Calculated properties

Calculations on Be3Sn2P4Se (Cmc21) with r2SCAN yield a volume of 19.5 Å³/atom.
Calculations on KBa₅Hf₅NbO₁₈ (Pmmm) with r2SCAN yield a volume of 14.3 Å³/atom.